crystal	symmetry	system	functional	remark	result
SnTi$_2$	No. 194	Hf on the Ti site ($\mathrm{Hf_{Ti}}$) (14-fold site), 1 out of 24	DFT-PBEsol	-	DOS within ~0.4 eV of E$_F$ 0.892 states/eV per atom
La2RhIn8	P4/mmm	Ag substituting for In (site 2 of 3), 12.5% Ag	rVV10	doubtful: the average over energy may be far from the value at the Fermi level itself, and can even change the other way	DOS within ~0.4 eV of E$_F$ 0.505 states/eV per atom
Au$_9$Bi$_2$La	No. 12	-	SOGGA	-	DOS within ~0.4 eV of E$_F$ 0.429 states/eV per atom
Al$_{12}$Mn	No. 204	Bi on the Mn site ($\mathrm{Bi_{Mn}}$), 1 out of 4	r2SCAN+rVV10	-	DOS within ~0.4 eV of E$_F$ 0.360 states/eV per atom
CaIrGaAl	R3m	neutral Al vacancy, 52-atom cell	AM05	-	DOS within ~0.4 eV of E$_F$ 0.438 states/eV per atom
Al$_3$BaPt$_2$Sr	No. 8	-	DFT-r2SCAN	-	DOS within ~0.4 eV of E$_F$ 0.453 states/eV per atom; polycrystalline shear modulus in the Voigt-Reuss-Hill approximation 34.02 GPa; VRH-averaged elastic modulus E 88.02 GPa; Sr$_2$Pt$_2$Al$_3$–Ba$_2$Pt$_2$Al$_3$ mixing energy (C2/m endmembers as reference) 14.25 meV per atom; ν$_{VRH}$ 0.293; polycrystalline longitudinal elastic wave velocity v$_l$ 4.046 km s⁻¹
Ag$_6$SbSn	No. 123	Cd on the Sn site ($\mathrm{Cd_{Sn}}$), 1 out of 4	rMS-RPBEl	doubtful	DOS within ~0.4 eV of E$_F$ 0.298 states/eV per atom
NiAs-type PtSn	-	Fe on the Pt site ($\mathrm{Fe_{Pt}}$), 1 out of 16	OFR2	-	DOS within ~0.4 eV of E$_F$ 0.381 states/eV per atom; spin polarization near the Fermi level -4.41 %; max. atomic spin moment m$_s$ 2.353 μB
ScHfAl4	F-43m	neutral Hf vacancy, 48-atom cell	BEEF-vdW	-	DOS within ~0.4 eV of E$_F$ 0.450 states/eV per atom
Se$_{10}$Ta$_4$W	-	Nb on the Ta site ($\mathrm{Nb_{Ta}}$) (site 4 of 4) in a sheet, 1 out of 8	DFT-PBEsol	-	DOS within ~0.4 eV of E$_F$ 0.503 states/eV per atom
BaCo$_2$P$_4$	No. 139	Cu on the Co site ($\mathrm{Cu_{Co}}$), 1 out of 8	DFT-PBEsol	-	DOS within ~0.4 eV of E$_F$ 0.553 states/eV per atom
Cr$_2$Pd$_9$Sb	No. 123	neutral Pd monovacancy ($\mathrm{V_{Pd}}$) (site 2 of 4), 24-atom supercell	MS-PBEl	-	DOS within ~0.4 eV of E$_F$ 0.837 states/eV per atom; spin polarization near the Fermi level 41.36 %; M$_{tot}$ per cell 13.05 μB; max. atomic spin moment m$_s$ 3.416 μB